First-principles data

r2SCAN predicts that Al$_{24}$SnGe$_{4}$TcO$_{48}$ in Cm, #8 (remark: the magnetic order is undecided) has a site magnetic moment (max.) of 1.66 Bohr magnetons, a saturation magnetisation μ_0M_s of 0.04 T and a FM stabilisation energy against the most favourable competing order of 0.0 meV per magnetic atom.

r2SCAN gives Sr2Ce2O5 in Cmcm a bulk modulus of 102 GPa.

r2SCAN+rVV10 predicts that the lithium calcium iridium arsenide Li$_{6}$Ca$_{2}$Ir$_{6}$As$_{7}$ in P$\bar{6}$, #174 has a net magnetic moment μ of 0.00 μB per atom.

HSEsol predicts that AcAg16Ga8Al7Se32 in P-4 has a net magnetic moment μ of 0.00 μB per atom.

PBEsol predicts that the rhenium technetium carbide Re$_{4}$TcC$_{3}$ in P$\bar{6}$m2, #187 has a cell volume per atom of 10.9 A^3/atom.

r2SCAN gives V3GaSi5 in P3121 a mean E$_{vac}$ for a set of vacancies of 2.41 eV.

r2SCAN gives BiIn$_{2}$O$_{3}$F$_{3}$ in P2$_{1}$/c, #14 a ρ of 7.47 g/cc, a ΔE vs. competing phases of 33 meV per atom and an E$_{coh}$ per atom of 4.19 eV atom⁻¹.

HSE06 gives the calcium samarium nickel oxide CaSm$_{2}$NiO$_{6}$ in P2$_{1}$/c, #14 (remark: 4f levels left out) a calculated E$_{g}$ of 3.19 eV.

r2SCAN predicts that the zirconium germanide Zr$_{3}$Ge$_{2}$ in P4/mbm, #127 has a ρ of 7.14 g/cc, a ΔE vs. competing phases of -3 meV per atom, an E$_{coh}$ per atom of 5.86 eV atom⁻¹ and a density of states at the Fermi level of 0.76 per eV per atom.

r2SCAN predicts that a (110)-oriented surface of calcium lanthanum aluminum oxide CaLaAlO$_{4}$ in I4mm, #107 has an ionisation energy of 5.72 eV.

r2SCAN predicts that thallous tungstate (Tl$_{2}$WO$_{4}$) in P$\bar{3}$m1, #164 has a ρ of 7.79 g/cc, a ΔE vs. competing phases of 10 meV per atom and an E$_{coh}$ per atom of 5.11 eV atom⁻¹. Measurements on Tl2WO4 (hexagonal) find a density of 7.854 g/cm³.

HSE06 gives the barium bismuth oxide BaBi$_{2}$O$_{4}$ in C2/m, #12 a calculated smallest valence-to-conduction band separation at the same k-point of 3.74 eV.

PBEsol gives a (31$\bar{1}$)-oriented surface of Na$_{7}$O$_{2}$(PO$_{4}$) in Cc, #9 a surface energy σ of 0.41 J m⁻².

r2SCAN gives a (210)-oriented surface of zirconium palladium antimonide ZrPdSb in Pnma, #62 a work function of 4.16 eV.

r2SCANh gives Cu16AuIn8Al7S32 in P-4 (remark: the magnetic order is undecided) a net magnetic moment μ of 0.03 μB per atom.

HSE06+D3 gives CaIn2Se4 in R-3m a calculated electronic band gap E$_{g}$ with SOC included of 0.77 eV and a ΔE vs. competing phases of 40 meV per atom.

r2SCAN predicts that the potassium palladium carbide K$_{2}$PdC$_{2}$ in P$\bar{3}$m1, #164 has an enthalpy of formation of -0.07 eV atom⁻¹.

r2SCAN predicts that a (11$\bar{2}$8)-oriented surface of calcium monoselenide (CaSe) in P6$_{3}$/mmc, #194 has a surface energy σ of 0.69 J m⁻².

r2SCAN gives Zn2Hf4N3 in P-3m1 an enthalpy of formation of -1.28 eV atom⁻¹.

r2SCAN gives a (111)-oriented surface of intermetallic Ti$_{2}$CoBeAl$_{2}$ in Cmcm, #63 a work function of 4.24 eV.

an optimally tuned hybrid (PBE-based, with a spin-orbit correction) predicts that wurtzite aluminium arsenide has a min. direct gap minus E$_{g}$ (optimally tuned hybrid DFT) of 0.17 eV.

r2SCANh predicts that Ca2LaSbO6 in P21/c has a calculated smallest valence-to-conduction band separation at the same k-point of 5.65 eV, a ρ of 5.21 g/cc and a ΔE vs. competing phases of 66 meV per atom.

r2SCAN+rVV10 gives La3AsTe3 in P213 a cell volume per atom of 30.8 A^3/atom.

r2SCAN+rVV10 gives Ti$_{13}$Se$_{8}$S$_{18}$ in P$\bar{3}$, #147 a modulus of rigidity (G) of 28 GPa and a Young's modulus of 69 GPa.